Simulation summary

In4B2As3Sb3 (space group P3m1) | PET-MAD-S 1.6 (machine-learned potential) | lowest optical phonon at the zone centre (negative if imaginary): 22.15 cm⁻¹
InPS2Se2 (space group P1) | r2SCAN (remark: without LO-TO splitting) | highest zone-center phonon frequency: 528 cm⁻¹
ScIn (space group P4/mmm) | r2SCAN | density of states within about 0.4 eV of the Fermi level: 0.789 states/eV per atom
La2PtCuGe2 (space group P-6m2) | PET-OMat-S (machine-learned potential) (remark: without LO-TO splitting) | highest zone-center phonon frequency: 206 cm⁻¹
purple plague (AuAl2) (space group Fm-3m), +2.4% biaxial strain parallel to (001) | EAM (force field) | energy relative to the unstrained cell: -4.381 meV/atom | mean in-plane stress, positive in tension: -1.022 GPa
TiMo3Si2C6 (space group P3m1), uniaxially strained by -1.5% along [0001] | r2SCAN | lattice constant a: 3.174 Å | lattice constant c: 16.40 Å | density: 5.383 g/cm³ | mean distance to the nearest neighbour: 1.944 Å | shortest distance from Ti to its first shell of neighbours: 1.975 Å | longest distance from Ti to its first shell of neighbours: 2.105 Å
Ruddlesden-Popper Ba2SnO4 | PBEsol+D3(BJ) | calculated smallest direct gap: 3.052 eV
TaCr2SiC4 (space group P3m1), at 4.5 gigapascals | HSE06 | net magnetic moment: 0.49 μB per atom
Ti2HfBi (space group P4/mmm) | HSE06 | density of states within about 0.2 eV of the Fermi level: 0.626 states/eV per atom | mean Fermi velocity: 3.362 10⁵ m/s | shear modulus (Hill average): 59.53 GPa | Young's modulus (Hill average): 153.0 GPa | elastic constant C11: 163.2 GPa | elastic constant C12: 125.1 GPa
PbSnSSe (space group R3m) | LDA | formation energy: -0.50 eV per atom
CuGaSnTe4 (space group I-4) | HSE06 | volume: 31.7 Å³ per atom
zinc-blende Si0.5Ge0.5 (space group F-43m), +1.5% shear deformation between [001] and [110] | HSE06 | calculated band gap: 1.06 eV [experiment: Si0.5Ge0.5 (alloy, amorphous): optical gap = 1.45 eV (film, hydrogenated a-Si,Ge:H, about 50 at.% Ge, glow discharge, Tauc plot)]